r2SCAN run on tetragonal Ni9Sn2S2 (I-4m2) (remark: metallic, and in good metals electrons carry most of the heat) finished: bulk modulus divided by modulus of rigidity = 2.53, longitudinal sound velocity = 5.52 km/s, transverse elastic wave velocity v_t = 2.81 km/s, average sound speed v_avg = 3.15 km/s, characteristic Debye temperature Θ = 399 K, glass limit of κ_lat = 1.1 W/mK
r2SCAN+rVV10 run on monoclinic C10H12N2O4Zn (P2/c) finished: bulk modulus divided by modulus of rigidity = 2.37, longitudinal sound velocity = 4.12 km/s, transverse elastic wave velocity v_t = 2.14 km/s, average sound speed v_avg = 2.40 km/s, characteristic Debye temperature Θ = 347 K, glass limit of κ_lat = 1.1 W/mK
r2SCAN+rVV10 run on monoclinic La3SnTe2 (C2/c) (remark: metallic, and in good metals electrons carry most of the heat) finished: bulk modulus divided by modulus of rigidity = 1.82, longitudinal sound velocity = 3.90 km/s, transverse elastic wave velocity v_t = 2.20 km/s, average sound speed v_avg = 2.44 km/s, characteristic Debye temperature Θ = 224 K, glass limit of κ_lat = 0.44 W/mK
r2SCAN run on tetragonal LaFe2Ga2B (P4/mmm) (remark: metallic, and in good metals electrons carry most of the heat) finished: bulk modulus divided by modulus of rigidity = 1.42, longitudinal sound velocity = 5.39 km/s, transverse elastic wave velocity v_t = 3.25 km/s, average sound speed v_avg = 3.59 km/s, characteristic Debye temperature Θ = 427 K, glass limit of κ_lat = 1.1 W/mK
r2SCAN run on orthorhombic La4SiN2 (Cmcm) (remark: metallic, and in good metals electrons carry most of the heat) finished: bulk modulus divided by modulus of rigidity = 2.10, longitudinal sound velocity = 4.47 km/s, transverse elastic wave velocity v_t = 2.41 km/s, average sound speed v_avg = 2.69 km/s, characteristic Debye temperature Θ = 282 K, glass limit of κ_lat = 0.64 W/mK
r2SCAN run on monoclinic Ho2Al3Si2 (C2/m) (remark: metallic, and in good metals electrons carry most of the heat) finished: bulk modulus divided by modulus of rigidity = 1.30, longitudinal sound velocity = 5.70 km/s, transverse elastic wave velocity v_t = 3.51 km/s, average sound speed v_avg = 3.87 km/s, characteristic Debye temperature Θ = 435 K, glass limit of κ_lat = 1.0 W/mK
r2SCAN+U run on Sr2FeNpO6 (P21/c) finished: bulk modulus divided by modulus of rigidity = 2.48, longitudinal sound velocity = 5.25 km/s, transverse elastic wave velocity v_t = 2.69 km/s, average sound speed v_avg = 3.01 km/s, characteristic Debye temperature Θ = 374 K, glass limit of κ_lat = 1.0 W/mK
r2SCAN run on tetragonal MnCu3Al4 (P4/mmm) (remark: metallic, and in good metals electrons carry most of the heat) finished: bulk modulus divided by modulus of rigidity = 2.50, longitudinal sound velocity = 5.95 km/s, transverse elastic wave velocity v_t = 3.04 km/s, average sound speed v_avg = 3.41 km/s, characteristic Debye temperature Θ = 430 K, glass limit of κ_lat = 1.2 W/mK
r2SCAN+rVV10 run on rhombohedral InZr4Te8 (R-3m) (remark: metallic, and in good metals electrons carry most of the heat) finished: bulk modulus divided by modulus of rigidity = 1.15, longitudinal sound velocity = 2.94 km/s, transverse elastic wave velocity v_t = 1.87 km/s, average sound speed v_avg = 2.05 km/s, characteristic Debye temperature Θ = 191 K, glass limit of κ_lat = 0.36 W/mK
r2SCAN run on Nb2CoIrSn2 (Pm) finished: bulk modulus divided by modulus of rigidity = 2.22, longitudinal sound velocity = 5.31 km/s, transverse elastic wave velocity v_t = 2.82 km/s, average sound speed v_avg = 3.15 km/s, characteristic Debye temperature Θ = 353 K, glass limit of κ_lat = 0.86 W/mK
r2SCAN+U run on tetragonal CoPtSbO6 (P42nm) finished: bulk modulus divided by modulus of rigidity = 2.26, longitudinal sound velocity = 6.75 km/s, transverse elastic wave velocity v_t = 3.56 km/s, average sound speed v_avg = 3.98 km/s, characteristic Debye temperature Θ = 536 K, glass limit of κ_lat = 1.6 W/mK
r2SCAN run on tetragonal Sc3In2Ga (P4/mmm) (remark: metallic, and in good metals electrons carry most of the heat) finished: bulk modulus divided by modulus of rigidity = 1.87, longitudinal sound velocity = 4.75 km/s, transverse elastic wave velocity v_t = 2.65 km/s, average sound speed v_avg = 2.96 km/s, characteristic Debye temperature Θ = 319 K, glass limit of κ_lat = 0.73 W/mK
r2SCAN run on Zr5Re24 (I-43m) (remark: metallic, and in good metals electrons carry most of the heat) finished: bulk modulus divided by modulus of rigidity = 3.01, longitudinal sound velocity = 5.07 km/s, transverse elastic wave velocity v_t = 2.43 km/s, average sound speed v_avg = 2.74 km/s, characteristic Debye temperature Θ = 324 K, glass limit of κ_lat = 0.87 W/mK
r2SCAN run on rhombohedral CaEuU2O8 (R-3m) (remark: metallic, and in good metals electrons carry most of the heat) finished: bulk modulus divided by modulus of rigidity = 2.61, longitudinal sound velocity = 5.38 km/s, transverse elastic wave velocity v_t = 2.71 km/s, average sound speed v_avg = 3.04 km/s, characteristic Debye temperature Θ = 385 K, glass limit of κ_lat = 1.1 W/mK
r2SCAN run on Hf2Co2Cu (Immm) (remark: metallic, and in good metals electrons carry most of the heat) finished: bulk modulus divided by modulus of rigidity = 3.15, longitudinal sound velocity = 4.41 km/s, transverse elastic wave velocity v_t = 2.08 km/s, average sound speed v_avg = 2.34 km/s, characteristic Debye temperature Θ = 282 K, glass limit of κ_lat = 0.78 W/mK
r2SCAN run on monoclinic MgMnMo2N4 (P2/c) finished: bulk modulus divided by modulus of rigidity = 1.69, longitudinal sound velocity = 8.17 km/s, transverse elastic wave velocity v_t = 4.70 km/s, average sound speed v_avg = 5.22 km/s, characteristic Debye temperature Θ = 723 K, glass limit of κ_lat = 2.1 W/mK